Calculated properties

Task: estimate the one-shot HSE06 on r²SCAN+rVV10 orbitals and geometries result for an unsupported 8-cation-layer ZrO₂ (011) slab cleaved from the monoclinic P21/c phase (H₂O coverage of 3 per 38 Å² on each side) (remark: not checked against measurements).
Answer: energy with respect to the bulk monoclinic (P21/c) phase and isolated H₂O at 0 K -40.6 meV per cation

Task: estimate the one-shot HSE06 on r²SCAN+rVV10 orbitals and geometries result for a free-standing (101) film of 5 cation layers cut from tetragonal (P42/nmc) HfO2 (indexed on a 3.6 × 3.6 × 5.2 Å cell, with 5 H2O taken up on each face per 45 Å² cell) (remark: not checked against measurements; it may have no barrier to the lower form; only metastable).
Answer: energy with respect to the bulk monoclinic (P21/c) phase and isolated H₂O at 0 K 33.3 meV per cation

Q: What does HSE06 on r²SCAN+rVV10 geometries give for a free-standing (110) film of 2 cation layers cut from tetragonal (P42/nmc) Hf0.5Zr0.5O2 (indexed on a 3.6 × 3.6 × 5.2 Å cell, Hf and Zr in alternate planes, with 2 H2O taken up on each face per 26 Å² cell) (remark: not checked against measurements)?
A: The energy with respect to the bulk monoclinic (P21/c) phase and isolated H₂O at 0 K is 24.2 meV per cation and the ΔE_bulk of the parent phase relative to the m-phase (P21/c) is 124.8 meV per cation.